Calculated properties

crystal & symmetry & method & interband ε2 (0.5 eV) & interband ε2 (0.75 eV) & interband ε2 (1 eV) & interband ε2 (1.25 eV) & interband ε2 (1.5 eV) & interband ε2 (2 eV) \\
\hline
Zr6BAs2 & P-62m, no. 189 & r2SCAN & 34 & 31 & 27 & 32 & 35 & 25 \\
Mg5Ga3 & Fmmm, no. 69 & r2SCAN & 93 & 79 & 42 & 35 & 33 & 26 \\